Calculated properties

Formula	Symmetry	Case	Method	Remark	Surface formation energy [J/m^2]
Cd4ZnS5 (cadmium zinc sulfide)	Imm2	(100) facet, 8.1 Å thick film	PET-OMat-S (machine-learned potential)	-	0.34
Hf2CSe	R3m	(11-20) surface, 10.1 Å film	GGA-PBEsol	-	2.34
RhCo intermetallic	P4/mmm	(101) facet, 10.5 Å thick film	HSE	doubtful: it includes the strain energy of another functional's geometry	1.82
Mg2Pd3Sn intermetallic	P-3m1	(10-10) facet, 15.6 Å thick film	HSE	doubtful: it includes the strain energy of another functional's geometry	1.14
HfZrCoSi2 (hafnium zirconium cobalt silicide)	C2/m	(010) facet, 5.8 Å thick film	GGA-PBEsol	-	2.69
SrZn3 intermetallic	Pmmn	(100) facet, 8.6 Å thick film	r²SCAN	-	0.85
Sn6AsTe3S2(010) slab	C2/m	6.4 Å thick film	r2SCAN+SOC	doubtful: it includes the strain energy of another functional's geometry	0.32
CsAcS2 (cesium actinium sulfide)	R-3m	(11-20) facet, 4.4 Å thick film	GGA-PBEsol	-	0.49
ZrTa2C (zirconium tantalum carbide)	Cmmm	(100) facet, 4.8 Å thick film	r²SCAN	-	2.28
Sr2HfS4 (strontium hafnium sulfide)	Pbam	(100) facet, 10.9 Å thick film	GGA-PBEsol	-	0.87
ZrInAl2 intermetallic	I-4m2	(100) facet, 4.0 Å thick film	PET-MAD-S 1.6 (machine-learned potential)	-	1.53
LaZn3Al intermetallic	I4mm	(100) facet, 6.5 Å thick film	GGA-PBEsol	-	1.29
Ti6CN2(001) slab	P42/mnm	13.7 Å thick film	PET-MAD-S 1.6 (machine-learned potential)	-	2.86
Mg3LaY2Ir3	Amm2	(010) surface, 12.5 Å film	r²SCAN	-	1.31
La2PdCuGe2 (lanthanum palladium copper germanide)	P-6m2	(11-20) facet, 6.4 Å thick film	PET-OMat-S (machine-learned potential)	-	1.13
Ga2Al3AsSb4(010) slab	Cm	4.3 Å thick film	HSE	-	0.49
Fr2Se	Fm-3m	(110) surface, 11.9 Å film	PET-MAD-S 1.6 (machine-learned potential)	-	0.14
holmium dodecaboride(001) slab	Fm-3m	3.7 Å thick film	SevenNet-l3i5 (machine-learned potential)	-	3.08
BaSrAu4 intermetallic	P6/mmm	(11-20) facet, 7.1 Å thick film	PBEsol+D3(BJ)	doubtful: it includes the strain energy of another functional's geometry	1.27
YPd2Si (yttrium palladium silicide)	P63/mmc	(10-10) facet, 7.3 Å thick film	AM05	doubtful: it includes the strain energy of another functional's geometry	1.89
MgLaSn intermetallic	P4/nmm	(100) facet, 9.2 Å thick film	HSE	doubtful: it includes the strain energy of another functional's geometry	0.98
Sc3Ir2In3 intermetallic	P-62m	(10-10) facet, 6.4 Å thick film	HISS	doubtful: it includes the strain energy of another functional's geometry	1.71
NaCu4S4 (sodium copper sulfide)	P-3m1	(11-20) facet, 7.5 Å thick film	r²SCAN	-	0.51
TiTa4Nb5	P4/mmm	(101) surface, 9.6 Å film	HSE	doubtful: it includes the strain energy of another functional's geometry	2.43